DFT results

| Compound | System | Method | Remark | Maximum host-atom displacement [Å] |
|---|---|---|---|---|
| marcasite-type iron diselenide | neutral Cu at an interstitial site, 24-atom cell | DFT (PBE) | doubtful | 0.174 |